{"compound": "elementary step CH₃OH* ⟶ CH₂OH* + H* on a Rh(211) surface precovered with hexafluoroacetylacetonate at 1.7 nm⁻²", "system": "1.78 nm² cell, hfac: hexafluoroacetylacetonate", "method": "RPBE//rev-vdW-DF2", "remark": "the layer has a lower arrangement that the search missed; the layer rearranges into a higher form than its reference, and a lower one may exist; the search may have missed a lower arrangement of the layer", "activation barrier from the adsorbed reactant [eV]": 1.29, "reverse activation barrier from the separately adsorbed products [eV]": 1.26}
{"compound": "reaction Ru(EtCp)(dmpd)* → Ru(dmpd)* + (EtCp)* on Ru(10-15) precovered with 5.9 O per nm²", "system": "1.69 nm² cell, dmpd: 2,4-dimethylpentadienyl", "method": "rev-vdW-DF2", "remark": "this method missed its lab check on clean surfaces' barriers; the layer rearranges into a higher form than its reference, and a lower one may exist; the barrier may be far too high, as the path may not begin at the reactant's lowest pose; the search may have missed a lower arrangement of the layer", "activation barrier from the adsorbed reactant [eV]": 2.46}
{"compound": "reaction CH3OH* → CH3* + OH* on Ir(211) precovered with 1.6 (MeCp) per nm²", "system": "in-plane cell area 1.82 nm²", "method": "optB88-vdW//rev-vdW-DF2", "remark": "the same calculation in rev-vdW-DF2 missed its lab check on clean surfaces' barriers; a lower path, on which other bonds change too, may exist", "activation barrier from the adsorbed reactant [eV]": 1.47, "reverse activation barrier from the separately adsorbed products [eV]": 2.54, "energy of the transition state relative to the gas-phase reactant [eV]": 0.65}
{"compound": "the reaction CoH(PF3)* → Co(PF3)* + H* on Co/Si-terminated CoSi2(110)", "method": "RPBE//rev-vdW-DF2", "activation barrier from the adsorbed reactant [eV]": 0.05}
{"compound": "the reaction MoCl4* → MoCl3* + Cl* on Mo(321) precovered with 10.8 O per nm²", "system": "1.11 nm² cell", "method": "RPBE//rev-vdW-DF2", "remark": "the layer rearranges into a higher form than its reference, and a lower one may exist; it may split as it lands", "activation barrier from the adsorbed reactant [eV]": 0.37}
{"compound": "splitting of CH₂C(CH₂)N* into CH₂CN* and CH₂* on the NiAl(100) surface with aluminum as the outermost layer", "method": "RPBE//rev-vdW-DF2", "activation barrier from the adsorbed reactant [eV]": 2.45}